Formula & Space group & Case & Functional & Remark & Result \\
\hline
a-InGaZnO$_4$ (cooling rate 270 K/ps) & - & Ga atom (bonded to 5 O; 3.65 Å from the defect) at an O vacancy (charge +2; the missing O was bonded to 1 In, 2 Ga and 1 Zn; nearest metals Ga at 2.1 Å, In at 2.2 Å, Ga at 2.3 Å, Zn at 2.4 Å and Ga at 3.6 Å) & LAK on r2SCAN geometries & such values missed their lab check; a learned potential made the glass & quadrupole coupling C_Q of ⁷¹Ga -13.1 MHz \\
h-BN & P63/mmc & interstitial H & r2SCAN+rVV10 with HSE06 band edges & such peaks were too low in GaN & emission peak if radiative (electron capture at charge 0) 1.92 eV \\
Sc adatom on free-standing graphene with a divacancy having 4 edge C atoms substituted by N & - & adsorbed state, relaxed & r2SCAN+rVV10 & this method missed its lab check & distance from the sheet's mid-plane 0.84 Å \\
substitutional nitrogen impurity (N_O) in amorphous In-Ga-Zn-O of composition In:Ga:Zn = 10:1:1 & - & oxygen position formerly bound to one gallium (1.86 Å) and three indium atoms (2.18, 2.24, 2.28 Å) & DD-PBE0 & a learned potential made the glass; not checked against measurements, and a related check on crystals missed; one site in one model & reaction energy of filling the O vacancy (negative if favourable) (from ½N2, charge 0 when empty and -1 when filled, Fermi level at the conduction band minimum) -0.27 eV; reaction energy of filling the O vacancy (negative if favourable) (from ½N2, charge +2 when empty and -1 when filled, Fermi level at the conduction band minimum) -0.49 eV \\
fluorinated (10-10)-oriented wurtzite ZnO, fluorine areal density 11.9×10¹⁴ cm⁻² & - & reaction ZnBr* + F* → Zn vacancy + ZnFBr(g) at a top Zn atom (originally bonded to 4 F and 1 O), 1.34 nm² surface cell & rev-vdW-DF2//r2SCAN+rVV10 & not checked against measurements; the surface is metastable, as it has a lower form & desorption energy of the etch product 2.16 eV \\
alpha-beryllia & - & Sb substituting for Be & DFT (r2SCAN) & - & distance from the Sb atom to its nearest neighbour, O (charge +3) 1.88 Å; displacement of the Sb atom from the lattice site (charge +3) 0.23 Å; distance from the Sb atom to its nearest neighbour, O (charge +2) 1.95 Å; displacement of the Sb atom from the lattice site (charge +2) 0.05 Å; distance from the Sb atom to its nearest neighbour, O (charge +1) 2.04 Å; displacement of the Sb atom from the lattice site (charge +1) 0.04 Å \\
sapphire (aluminium oxide) & - & Pd substituting for Al, charge +1, atom: O with 3 Al at 1.89 to 2.04 Å and 1 Pd at 1.99 Å, 2.0 Å from the defect & PBEsol ΔSCF on r2SCAN geometries & such values missed their lab check & core-level O 1s binding-energy shift (relative to the perfect crystal) 0.72 eV \\
gaseous RuF2 & - & name: ruthenium difluoride & ωB97X-D3(BJ) & - & harmonic wavenumber (mode 1 of 4 in ascending order) 126 cm-1; harmonic wavenumber (mode 2 of 4 in ascending order) 129 cm-1; harmonic wavenumber (mode 3 of 4 in ascending order) 605 cm-1; harmonic wavenumber (mode 4 of 4 in ascending order) 670 cm-1 \\
bare Cu(111) surface & - & inhibitor layer of 1-octanethiol (bound by OctSH → C8H17S* + ½ H2), 1.48 nm² supercell & optB88-vdW//r2SCAN+rVV10 & r2SCAN+rVV10 missed its lab check on layers' densities and losses & saturation coverage (until sites run out or further molecules gain over 1.4 eV less than the first) 6.1 molecules per nm² \\
amorphous Si3N4 with 4.3 NH2 and 4.3 NH per nm² & - & reaction N-H* + Ru(EtCp)2 → N-Ru(EtCp)* + EtCpH (Ru(EtCp)2 = bis(ethylcyclopentadienyl)ruthenium) at a full inhibitor layer of dichlorodimethylsilane (bound by SiMe2Cl2 + H* → SiC2H6Cl* + HCl; 2.6 per nm²), 1.16 nm² cell, gas at 10 Pa & transition-state theory on ωB97M-V//r2SCAN+rVV10 & not checked against measurements; a higher saddle may lie on the way; an unconfirmed saddle; its edge-sharing tetrahedra may be unusually reactive; one patch of a glass that a learned potential made; the separated products may be too high; the slab has a lower form; with estimated vibrations & log10 of the net rate per site in s⁻¹, ignoring competing reactions (150 °C) -43.9; log10 of the net rate per site in s⁻¹, ignoring competing reactions (250 °C) -35.8; log10 of the net rate per site in s⁻¹, ignoring competing reactions (350 °C) -30.2 \\
Si$_2$H$_6$* -> SiH$_3$SiH$_2$* + H* on IrSi(011) with Si termination, in the b < a < c setting & - & - & RPBE//rev-vdW-DF2 & it probably has a faster way to split; the reactant is unbound in this method, so this means little & activation barrier from the adsorbed reactant 0.34 eV \\
gas-phase ion-pair formation e⁻ + IrMe(CO) → Ir(CO)⁺ + CH3⁻ + e⁻ & - & - & B2GP-PLYP-D3(BJ)//ωB97X-D3(BJ) & not checked against measurements; includes a large, rough spin-orbit shift & thermochemical threshold energy at 0 K 11.23 eV \\
bare Ru(0001) surface & - & reaction [C2H3O2]* + AlMe3 → Me* + [C2H3O2]AlMe2* (AlMe3 = trimethylaluminium) at a full inhibitor layer of acetic acid (bound by AcOH → C2H3O2* + ½ H2; 7.6 per nm²), less one molecule per cell,, 1.57 nm² supercell & r2SCAN+rVV10 & not checked against measurements & reaction energy (from the separated reactants to the adsorbed products) -1.97 eV \\
zirconium mononitride & #225 & freestanding 1.72 nm (111) film, atomic layers: 13, termination: Zr on both faces & PBEsol on rescaled r2SCAN geometries & functionals differ widely on its moments; another spin state competes & largest atomic magnetic moment 0.10 μB; lowest atomic magnetic moment (negative if opposed to the largest) -0.01 μB; net sum of the atomic magnetic moments (per 13-atom cell) 0.20 μB \\
3C-SiC (F-43m) with Sb on 1.56% of the C sites (7.6×10²⁰ cm⁻³) & - & periodic array of neutral dopants, at the undoped r2SCAN lattice, no spin-orbit coupling & HSE06 on r2SCAN geometries & not checked against measurements & shift on doping of the lowest level into which the conduction band edge splits -0.324 eV; spectral weight of the lowest level into which the conduction band edge splits 32 %; shift on doping of the second-lowest level into which the conduction band edge splits 0.005 eV; spectral weight of the second-lowest level into which the conduction band edge splits 66 % \\
Ge-H bond breaking on germanium with H2O as the attacking species (Ge(GeH$_3$)$_2$F-H cluster, aq.) & - & +3 explicit H2O, pure H2O, associative & PBE0-D3(BJ)/SMD//B3LYP-D4 & this method missed its lab check; ωB97M-V's barriers for Ge and SiGe are far above those from measured etch rates & Gibbs energy barrier at 25 °C (largest rise from the reactants or any minimum reached first) 126.6 kJ/mol; log10 of the Eyring rate per bond in s⁻¹ (25 °C, in pure water) -9.4 \\
amorphous indium-gallium oxide (3:1 In:Ga) & - & 108 O atoms, quenched, defect-free, sample ID 4 & DFT (r2SCAN) & such values missed their lab check; a learned potential made the glass & mean size of the quadrupole coupling C_Q of ¹⁷O (over all) 3.65 MHz; mean size of the quadrupole coupling C_Q of ¹⁷O (over the 50 bonded to 3 metals) 4.93 MHz; mean size of the quadrupole coupling C_Q of ¹⁷O (over the 57 bonded to 4 metals) 2.55 MHz \\
Nb$_2$B$_3$ (niobium boride) & #63 & cell edges c, a, b in order of increasing length & DFT (r2SCAN) & - & lattice constant a 3.308 Å; lattice constant b 19.491 Å; lattice constant c 3.128 Å \\
gas-phase dissociative ionization e⁻ + InMe2(dmp) → InMe(dmp) + CH3⁺ + 2 e⁻ & - & dmp: 3-dimethylaminopropyl & PBE0-D3(BJ)//ωB97X-D3(BJ) & not checked against measurements & thermochemical threshold energy at 0 K 12.70 eV \\
PCl$_3$/monoclinic ZrO$_2$(-111) adsorption system, bare surface & - & associative (non-dissociative) adsorption at 0.75 nm⁻² & HSE06-D3//r2SCAN+rVV10 & not checked against measurements; at best metastable, as a reacted form is lower in r2SCAN+rVV10 & adsorption energy (negative if bound) -1.24 eV \\
(-111) surface of β-ZrF$_4$ & - & reaction ZrCl2* + F* + SiCl4(g) → ZrCl3* + SiFCl3(g) at a top Zr atom (originally bonded to 6 F), 1.80 nm² surface cell & HSE06-D3(BJ)//r2SCAN+rVV10 & not checked against measurements; a state may be metastable & reaction energy of the ligand's uptake -0.08 eV \\
α-quartz silicon dioxide & #154 & complex formed by B substituting for Si and P substituting for Si, charge +1, spin 1/2, about C1 symmetry, nucleus: P with 4 O at 1.51 to 1.54 Å, part of the defect, 3.87 Å from the atom with the most spin & PBEsol on HSE06 geometries & the isotropic part lacks core polarization; in a test radical the isotropic part was over 25% off the all-electron value & isotropic ³¹P hyperfine coupling a -2.90 MHz; axial ³¹P hyperfine coupling b (A∥ = a + 2b) 0.35 MHz \\
CH$_3$CH* → CH$_3$* + CH* on Rh(111) & - & - & r2SCAN+rVV10//rev-vdW-DF2 & not checked against measurements; the slab's lower magnetic state isn't used & reaction energy (each species adsorbed separately) -0.31 eV \\
3C-SiC & F-43m & vacancy of C next to a vacancy of Si, 3C polytype, charge 0, spin 1, about C3v symmetry, nucleus: Si with 4 C at 1.88 to 1.89 Å, 4.67 Å from the atom with the most spin, mean of 6 alike & DD-PBE0 on HSE06 geometries & - & net spin on the atom (in its Voronoi cell) 0.005 electrons \\
the gas-phase dissociative ionization e⁻ + AlH3(py) → AlH3⁺ + pyridine + 2 e⁻ & - & py: pyridine & r2SCAN-D4//ωB97X-D3(BJ) & not checked against measurements & thermochemical threshold energy at 0 K 11.49 eV \\
amorphous 2:3:1 indium-gallium-zinc oxide & - & O atom (neighbours Ga at 1.90 Å (which has 3 O), Zn at 1.94 Å (4 O), In at 2.13 Å (5 O); 1.94 Å from the defect) at an O vacancy (charge 0; the missing O was bonded to 2 In, 1 Ga and 1 Zn; nearest metals Ga at 1.6 Å, In at 1.7 Å, Zn at 2.1 Å, In at 2.5 Å and In at 3.5 Å) & LAK ΔSCF on r2SCAN geometries & not checked against measurements; a learned potential made the glass & core-level O 1s binding-energy shift (relative to its element's mean in the defect-free film) -0.39 eV \\
reaction (MeCp)* → cyclo[C(CH2)CHCHCHCH]* + H* on Si-terminated PtSi(011) (axes b < a < c) & - & - & r2SCAN+rVV10//rev-vdW-DF2 & not checked against measurements & reaction energy (each species adsorbed separately) -0.91 eV \\
rutile titania & #136 & Ni substituting for Ti & DFT (r2SCAN) & - & Bader charge of the Ni atom (defect charge 0) 1.62 e; Bader charge of the Ni atom (defect charge -1) 1.53 e; Bader charge of the Ni atom (defect charge -2) 1.38 e \\
polar orthorhombic hafnium dioxide & #29 & Er substituting for Hf & r2SCAN with HSE06 band edges + a polaron self-interaction correction & a charge may not be stable; such peaks were too low in GaN; this method missed its lab check on levels & emission peak if radiative (electron capture at charge 0) 4.19 eV \\
diamond cubic Si & Fd-3m & interstitial Cu, in its lowest form at each charge & hybrid DFT (HSE06) & - & transition level above the valence band top at a hydrostatic volume change of -1.5% (+1/0) 1.023 eV; transition level above the valence band top at a hydrostatic volume change of +1.5% (+1/0) 1.050 eV; transition level above the valence band top at -2% biaxial strain in the (001) plane (+1/0) 0.877 eV; transition level above the valence band top at -1% strain under uniaxial stress along [110] (+1/0) 0.951 eV; transition level above the valence band top at +1% strain under uniaxial stress along [110] (+1/0) 0.992 eV \\
an adlayer of CH3O on Al/Co-terminated CoAl(110) & - & 0.91 nm² cell & optB88-vdW//rev-vdW-DF2 & not checked against measurements; the surface itself rearranges; the program warned about an electronic state & mean formation energy per adsorbate (12.1 per nm², against CH4(g), H2O(g) and H2(g)) 0.58 eV \\
bare Mo(110) & - & surface Mo atom (bonded to 10 Mo, and to C of the adsorbate; level with the adsorbate-free surface's top heavy atom; one of 5 alike) beside reacted GaMe3 (split into CH3Ga (on Mo) and 2 × CH3 (on Mo)), coverage 0.89 per nm² & PBEsol ΔSCF on r2SCAN+rVV10 geometries & its lab check passed, but had no case like this; other products may be lower & core-level Mo 3d5/2 binding energy (from the Fermi level, calibrated to one measured line) 227.73 eV; core-level Mo 3d5/2 binding-energy shift (relative to the substrate's own line) -0.16 eV \\